First-principles data

PET-OMat-S (machine-learned potential) run on RuNi2AgAl4 in P4/mmm, tetragonal finished: volume = 13 A^3/atom
DFT-PBE run on MgHg3S2Te2 in P3m1, trigonal (remark: doubtful) finished: Voigt–Reuss–Hill shear modulus = 12.09 GPa, Hill Young's modulus E_H = 32.99 GPa, c11 = 55.31 GPa, c12 = 36.07 GPa, c13 = 27.64 GPa, c33 = 71.74 GPa
GFN1-xTB (tight binding) run on B20 CoSi in P213, cubic, -2% uniaxial strain along [001] finished: E(ε) − E(0) = 3.683 meV/atom, applied uniaxial stress (σ > 0 for tension) = -5.246 GPa
PBE+D3(BJ) run on Cd2SnZnO4 in Amm2 finished: lowest optical phonon frequency at Γ (imaginary shown as negative) = 47.41 1/cm, average ε_∞ = 8.012, polarization-averaged long-wavelength refractive index = 2.831